Simulation summary

DFT (r2SCAN) run on interstitial H near the Ge(001)/HfO₂ interface, upper (001) Ge/HfO₂ face, interface 1, 7.0 Å into Ge, bonded to 2 Ge (charge +1) or 1 Ge (charge -1) (remark: one site in one model; shallow levels aren't counted) finished: stable charge state at the Ge VBM = 1 e, stable charge state at the Ge CBM = -1 e